Simulation summary

Within r²SCAN, Ag2AlInSe4 (P21) (2 + 2 superlattice) is found to have a density of states within about 0.4 eV of the Fermi energy of 0.058 states/eV per atom.